| Formula | Space group | Method | Magnetization M [μ_B/atom] |
|---|---|---|---|
| SrC3 | P-1 | r²SCAN+rVV10 | 0.00 |